Computed values

Crystal, Space group, Functional, Result
CsPt(SO4)2, P-1, r2SCAN meta-GGA, vibrational Helmholtz free energy at 50 K 86 meV/atom; vibrational Helmholtz free energy at 100 K 83 meV/atom; vibrational Helmholtz free energy at 200 K 70 meV/atom; vibrational Helmholtz free energy at 298 K 51 meV/atom; vibrational Helmholtz free energy at 600 K -40 meV/atom; vibrational Helmholtz free energy at 1000 K -212 meV/atom
Ag5CuF8, I-4, r2SCAN meta-GGA, vibrational Helmholtz free energy at 200 K 5 meV/atom
Cd2ZnS3, Imm2, r2SCAN meta-GGA, vibrational Helmholtz free energy at 200 K 9 meV/atom
α-cuprous aluminum tetrachloride, -, r2SCAN meta-GGA, vibrational Helmholtz free energy at 200 K 8 meV/atom
MgHg2Te3, Cc, r2SCAN+rVV10, vibrational Helmholtz free energy at 100 K 8 meV/atom
Sr3Ag2Fe2O5Se2, I4/mmm, r2SCAN meta-GGA, vibrational Helmholtz free energy at 298 K -8 meV/atom